Calculated properties

| compound | system | method | remark | C_Q(⁶⁷Zn) [MHz] |
|---|---|---|---|---|
| amorphous InGaZnO4 of low density (5.24 g/cm³) | Zn atom (bonded to 5 O; 2.97 Å from the defect) at interstitial H (charge -1; as a hydroxyl; nearest metals Ga at 2.6 Å, In at 2.7 Å, In at 2.7 Å, In at 2.9 Å and Zn at 3.0 Å) | HSE06 on r2SCAN geometries | such values missed their lab check; a learned potential made the glass; metals trap two of the electrons, and in HSE06 such forms are almost never as stable as charge +1; includes a lasting rearrangement of the glass | 9.5 |